Compound & observed & Method & Static dielectric constant \\
\hline
tellurobismuthite (Bi$_{2}$Te$_{3}$) & static permittivity 75 (along c) & r2SCAN+D3 & 75 \\